unsaturated Si bond on an Si atom bonded to one Ge, one O and one Si near the interface of HfO₂/SiO₂ on Si₀.₅Ge₀.₅(001) with the in-plane lattice constant of Si, 0.7 Å into the Si0.5Ge0.5 from interface 1, the upper (001) face of Si0.5Ge0.5 against SiO2, total charge 0, reaction: Si• + NH3 → Si-NH2 + H | HISS (remark: one path at one site in one model; the released atom ends up bonded, not free; not checked against measurements) | final-state energy relative to the isolated neutral dangling bond and gas-phase NH₃ -0.37 eV